First-principles data

According to PBEsol, Ba-doped, O-deficient tetragonal ZrO2 (P42/nmc) with Ba on 6.25% of cation sites and compensating vacancies on 3.12% of O sites (lattice-matched to the polar phase's (001) plane under -2% biaxial strain, own minimum-energy orientation, cation disorder from a single Zr30Ba2O62 SQS) (remark: not checked against measurements; the tetragonal cell is distorted, and is tetragonal only on average) has a shortest edge of the pseudocubic cell of 4.948 Å, a middle edge of the pseudocubic cell of 5.193 Å and a longest edge of the pseudocubic cell of 5.259 Å.
According to r2SCAN, antipolar orthorhombic Pbca ZrO2 with an yttrium cation fraction of 6.25% and a compensating oxygen-vacancy concentration of 1.56% of O sites (lattice-matched to the polar phase's (001) plane under +1% biaxial strain, own minimum-energy orientation, cation disorder from a single Zr30Y2O63 SQS) (remark: not checked against measurements) has a shortest edge of the pseudocubic cell of 5.028 Å, a middle edge of the pseudocubic cell of 5.138 Å and a longest edge of the pseudocubic cell of 5.349 Å.
At the PBEsol level, Zn-doped, O-deficient tetragonal Hf0.5Zr0.5O2 (P42/nmc) with Zn on 3.12% of cation sites and compensating vacancies on 1.56% of O sites (lattice-matched to the polar phase's (111) plane under -2% biaxial strain, own minimum-energy orientation, cation disorder from a single Zr16Hf15ZnO63 SQS) (remark: not checked against measurements; the tetragonal cell is distorted, and is tetragonal only on average) shows a shortest edge of the pseudocubic cell of 5.069 Å, a middle edge of the pseudocubic cell of 5.084 Å and a longest edge of the pseudocubic cell of 5.222 Å.
At the PBEsol level, tetragonal (P42/nmc) ZrO2 with uncompensated O vacancies on 6.25% of the O sites (relaxed lattice, Zr32O60 simulation cell) (remark: not checked against measurements) shows a shortest edge of the pseudocubic cell of 5.057 Å, a middle edge of the pseudocubic cell of 5.057 Å and a longest edge of the pseudocubic cell of 5.152 Å.
According to r²SCAN+rVV10, monoclinic Hf0.5Zr0.5O2 (P21/c) with uncompensated O vacancies on 1.56% of O sites (lattice-matched to the polar phase's (001) plane under -2% biaxial strain, own minimum-energy orientation, cation disorder from a single Hf16Zr16O63 SQS) (remark: not checked against measurements) has a shortest edge of the pseudocubic cell of 4.939 Å, a middle edge of the pseudocubic cell of 5.144 Å and a longest edge of the pseudocubic cell of 5.333 Å.
At the LDA level, tetragonal (P42/nmc) Hf0.5Zr0.5O2 with Sr on 3.12% of the cation sites and compensating vacancies on 1.56% of the O sites (clamped to the polar phase's (111) plane at 0% biaxial strain, in its own lowest orientation, one quasi-random Zr16Hf15SrO63 cell) (remark: not checked against measurements) shows a shortest edge of the pseudocubic cell of 5.033 Å, a middle edge of the pseudocubic cell of 5.034 Å and a longest edge of the pseudocubic cell of 5.118 Å.
According to r2SCAN, antipolar orthorhombic Pbca ZrO2 with a magnesium cation fraction of 3.12% and a compensating oxygen-vacancy concentration of 1.56% of O sites (lattice-matched to the polar phase's (001) plane under +1% biaxial strain, own minimum-energy orientation, cation disorder from a single Zr31MgO63 SQS) (remark: not checked against measurements) has a shortest edge of the pseudocubic cell of 5.010 Å, a middle edge of the pseudocubic cell of 5.121 Å and a longest edge of the pseudocubic cell of 5.330 Å.
At the LDA level, antipolar orthorhombic Pbca Hf0.5Zr0.5O2 with a lead cation fraction of 9.38% and a compensating oxygen-vacancy concentration of 4.69% of O sites (0 GPa, Zr15Hf14Pb3O61 quasirandom supercell, single configuration) (remark: not checked against measurements) shows a shortest edge of the pseudocubic cell of 4.950 Å, a middle edge of the pseudocubic cell of 5.085 Å and a longest edge of the pseudocubic cell of 5.232 Å.
At the r²SCAN+rVV10 level, antipolar orthorhombic (Pbca) HfO2 (clamped to the polar phase's (001) plane at +2% biaxial strain, in its own lowest orientation) (remark: not checked against measurements) shows a shortest edge of the pseudocubic cell of 4.916 Å, a middle edge of the pseudocubic cell of 5.119 Å and a longest edge of the pseudocubic cell of 5.336 Å.
According to LDA, Er-doped, O-deficient tetragonal ZrO2 (P42/nmc) with Er on 6.25% of cation sites and compensating vacancies on 1.56% of O sites (lattice-matched to the polar phase's (001) plane under +2% biaxial strain, own minimum-energy orientation, cation disorder from a single Zr30Er2O63 SQS) (remark: not checked against measurements; the tetragonal cell is distorted, and is tetragonal only on average) has a shortest edge of the pseudocubic cell of 5.038 Å, a middle edge of the pseudocubic cell of 5.131 Å and a longest edge of the pseudocubic cell of 5.324 Å.
According to PBEsol, Ti-doped monoclinic Hf0.5Zr0.5O2 (P21/c) with 6.25% of cation sites substituted (0 GPa, Hf15Zr15Ti2O64 quasirandom supercell, single configuration) (remark: not checked against measurements) has a shortest edge of the pseudocubic cell of 5.093 Å, a middle edge of the pseudocubic cell of 5.176 Å and a longest edge of the pseudocubic cell of 5.272 Å.
According to r²SCAN+rVV10, yttrium-doped Hf0.5Zr0.5O2 in the polar Pca2_1 phase, Y on 6.25% of cation sites with compensating V_O on 1.56% of O sites (lattice-matched to the polar phase's (111) plane under 0% biaxial strain, own minimum-energy orientation, cation disorder from a single Hf15Zr15Y2O63 SQS) (remark: not checked against measurements) has a shortest edge of the pseudocubic cell of 5.057 Å, a middle edge of the pseudocubic cell of 5.097 Å and a longest edge of the pseudocubic cell of 5.256 Å.
According to r²SCAN+rVV10, Lu-doped, O-deficient tetragonal Hf0.5Zr0.5O2 (P42/nmc) with Lu on 6.25% of cation sites and compensating vacancies on 1.56% of O sites (lattice-matched to the polar phase's (001) plane under 0% biaxial strain, own minimum-energy orientation, cation disorder from a single Hf15Zr15Lu2O63 SQS) (remark: not checked against measurements; the tetragonal cell is distorted, and is tetragonal only on average) has a shortest edge of the pseudocubic cell of 5.051 Å, a middle edge of the pseudocubic cell of 5.088 Å and a longest edge of the pseudocubic cell of 5.255 Å.
At the r²SCAN+rVV10 level, La-doped monoclinic Hf0.5Zr0.5O2 (P21/c) with La on 6.25% of cation sites and charge-compensating vacancies on 1.56% of O sites (lattice-matched to the polar phase's (111) plane under +1% biaxial strain, own minimum-energy orientation, cation disorder from a single Hf15Zr15La2O63 SQS) (remark: not checked against measurements) shows a shortest edge of the pseudocubic cell of 4.971 Å, a middle edge of the pseudocubic cell of 5.122 Å and a longest edge of the pseudocubic cell of 5.320 Å.
At the LDA level, the antipolar Pbca phase of HfO2 with 18.8% Si substitution on the cation sublattice (0 GPa, Hf26Si6O64 quasirandom supercell, single configuration) (remark: not checked against measurements) shows a shortest edge of the pseudocubic cell of 4.906 Å, a middle edge of the pseudocubic cell of 4.999 Å and a longest edge of the pseudocubic cell of 5.090 Å.
According to LDA, ZrO2, tetragonal, S.G. P42/nmc, 6.25% of cation sites occupied by Ti (lattice-matched to the polar phase's (001) plane under 0% biaxial strain, own minimum-energy orientation, cation disorder from a single Zr30Ti2O64 SQS) (remark: not checked against measurements) has a shortest edge of the pseudocubic cell of 4.995 Å, a middle edge of the pseudocubic cell of 5.018 Å and a longest edge of the pseudocubic cell of 5.201 Å.
According to LDA, t-phase (P42/nmc) HfO2 with Sc dopants on 6.25% of cation sites and both compensating (1.56%) and uncompensated (3.12%) vacancies on the O sublattice (0 GPa, Hf30Sc2O61 quasirandom supercell, single configuration) (remark: not checked against measurements; the tetragonal cell is distorted, and is tetragonal only on average) has a shortest edge of the pseudocubic cell of 4.997 Å, a middle edge of the pseudocubic cell of 5.035 Å and a longest edge of the pseudocubic cell of 5.074 Å.
At the LDA level, Ni-doped, O-deficient tetragonal HfO2 (P42/nmc) with Ni on 3.12% of cation sites and compensating vacancies on 1.56% of O sites (0 GPa, Hf31NiO63 quasirandom supercell, single configuration) (remark: not checked against measurements; the tetragonal cell is distorted, and is tetragonal only on average) shows a shortest edge of the pseudocubic cell of 5.009 Å, a middle edge of the pseudocubic cell of 5.011 Å and a longest edge of the pseudocubic cell of 5.094 Å.
According to PBEsol, monoclinic HfO2 of space group P21/c doped with Ta at a 12.5% cation-site fraction and N at a 6.25% anion-site fraction (0 GPa, Hf28Ta4O60N4 quasirandom supercell, single configuration) (remark: not checked against measurements) has a shortest edge of the pseudocubic cell of 5.081 Å, a middle edge of the pseudocubic cell of 5.152 Å and a longest edge of the pseudocubic cell of 5.269 Å.
At the r2SCAN level, La-doped monoclinic ZrO2 (P21/c) with 6.25% of cation sites doped, charge-compensating O vacancies on 1.56% of O sites and uncompensated O vacancies on a further 1.56% (0 GPa, Zr30La2O62 quasirandom supercell, single configuration) (remark: not checked against measurements) shows a shortest edge of the pseudocubic cell of 5.166 Å, a middle edge of the pseudocubic cell of 5.256 Å and a longest edge of the pseudocubic cell of 5.343 Å.
At the r2SCAN level, lutetium- and tantalum-codoped HfO2, space group Pbcn (No. 60), cation-site fractions 3.12% Lu and 3.12% Ta (0 GPa, Hf30LuTaO64 quasirandom supercell, single configuration) (remark: not checked against measurements) shows a shortest edge of the pseudocubic cell of 4.907 Å, a middle edge of the pseudocubic cell of 5.224 Å and a longest edge of the pseudocubic cell of 5.742 Å.
According to r²SCAN+rVV10, monoclinic (P21/c) HfO2 with Ce on 6.25% of the cation sites (clamped to the polar phase's (111) plane at +1% biaxial strain, in its own lowest orientation, one quasi-random Hf30Ce2O64 cell) (remark: not checked against measurements; the monoclinic phase is strongly distorted) has a shortest edge of the pseudocubic cell of 5.078 Å, a middle edge of the pseudocubic cell of 5.196 Å and a longest edge of the pseudocubic cell of 5.434 Å.
At the LDA level, monoclinic Hf0.5Zr0.5O2 of space group P21/c doped with Ta at a 3.12% cation-site fraction and N at a 1.56% anion-site fraction (0 GPa, Zr16Hf15TaO63N quasirandom supercell, single configuration) (remark: not checked against measurements) shows a shortest edge of the pseudocubic cell of 5.066 Å, a middle edge of the pseudocubic cell of 5.154 Å and a longest edge of the pseudocubic cell of 5.232 Å.
At the r2SCAN level, monoclinic (P21/c) HfO2 with Y on 6.25% of the cation sites and compensating vacancies on 1.56% of the O sites (clamped to the polar phase's (001) plane at -1% biaxial strain, in its own lowest orientation, one quasi-random Hf30Y2O63 cell) (remark: not checked against measurements) shows a shortest edge of the pseudocubic cell of 4.995 Å, a middle edge of the pseudocubic cell of 5.208 Å and a longest edge of the pseudocubic cell of 5.337 Å.